Calculated properties

[r2SCAN on r2SCAN+rVV10 geometries] bare Si(111) reconstructed 2×2 with adatoms and rest atoms, Al atom (in CH3AlCl; bonded to C and Cl, and to 2 Si of the surface) of reacted AlMe2Cl (split into CH3AlCl (on Si) and CH3 (on Si)), coverage 0.65 per nm² (remark: the real surface's full reconstruction is left out; other products may be lower): initial-state Bader charge of Al (no core hole) = 2.01 e, Bader charge of Al with the core hole (hole charge included) = 0.99 e, adsorbate Bader electron gain in the core-hole state (overstates charge transfer) = 1.63